Formula, Space group, Case, expt., Theory, Remark, Result
MgZnAs2O7, "C2, No. 5", "C2 site ordering, fraction of unlike pairs = 33%", -, PBE+D4, -, hole effective mass m_h* harmonically averaged over directions 3.454 m_0
4H-carborundum, "P6_3mc, No. 186", +3% (0001) biaxial strain, "unstrained SiC (3C, F-43m): smallest direct gap 6.0 eV (298 K)", HSE06@PBE, -, calculated E_g (direct) 4.242 eV
Ru4Ir3, "P3m1, No. 156", -1.5% uniaxial deformation along [11-20], -, PBEsol, -, a 2.706 Å; unit-cell parameter c 30.21 Å; mass density 17.18 g/cm^3; ⟨d_NN⟩ 2.629 Å; shortest Ir–neighbor distance in the first coordination shell 2.641 Å; d_max from Ir to its first coordination shell 2.732 Å
Hf3NbO8, "Amm2, No. 38", "ε = -3% along [010], all other strain components zero", -, PBEsol, -, ⟨d_NN⟩ 2.037 Å; shortest Hf–neighbor distance in the first coordination shell 2.028 Å; d_max from Hf to its first coordination shell 2.319 Å
Na3SI, "Pm-3m, No. 221", relaxed from the R32 structure, -, PET-OMat-S (machine-learned potential), -, cell volume per atom 30 Å^3/atom
copper(I) hydride, "P6_3mc, No. 186", "+2% biaxial strain parallel to (10-10), zero out-of-plane strain", -, PBEsol, without LO-TO splitting, maximum zone-center phonon frequency (no LO-TO splitting) 1137 cm⁻¹
InGaAlSb3, "P3m1, No. 156", -, -, r²SCAN+D3(BJ), without LO-TO splitting, maximum zone-center phonon frequency (no LO-TO splitting) 324 cm⁻¹
Co2Pd, "P-3m1, No. 164", "ε = +1.5% along [0001], all other strain components zero", -, PBEsol, -, calculated band gap 0.0 eV